1. (100)-oriented InGa4As4Sb surface (No. 44), t_film = 8.3 Å: DFT-HSE06 electron affinity 3.78 eV
2. (11-20)-oriented CaLaAsSe surface (No. 160), t_film = 6.4 Å: DFT-r2SCAN electron affinity 3.02 eV
3. barite-type barium chromate(VI), (100) face, t_film = 13.5 Å: r²SCAN+rVV10+SOC electron affinity 3.00 eV
4. RbFeO6I (P312), (11-20) surface, 10.1 Å film: DFT-HSE06 electron affinity 6.06 eV
5. BaMgAsF, (100) film, about 11 Å thick (on the ordered crystal's own axes), with Sb for the outermost As: HLE16 electron affinity 2.75 eV
6. (100)-oriented MgCd2SSe2 surface (No. 44), t_film = 12.6 Å: DFT-PBEsol electron affinity 4.27 eV
7. (0001)-oriented AcAt3 surface (No. 176), t_film = 12.3 Å: DFT-r2SCAN electron affinity 3.03 eV
8. (110)-oriented gallium orthoniobate surface (No. 30), t_film = 8.5 Å: DFT-PBEsol electron affinity 5.18 eV
9. TlCdInBr6, film, in (11-20) orientation,, roughly 10 Å in thickness, outermost Br sites occupied by I: DFT-PBEsol electron affinity 4.07 eV
10. FrKCl2 (R-3m), (11-20) surface, 9.3 Å film: DFT-r2SCAN electron affinity 1.09 eV
11. (10-11)-oriented niobium sesquioxide surface (No. 148), t_film = 12.5 Å: N12-SX electron affinity 3.66 eV
12. Ge3As2P (No. 12), two-dimensional crystal, 2L: PBEsol+D3(BJ) electron affinity 3.91 eV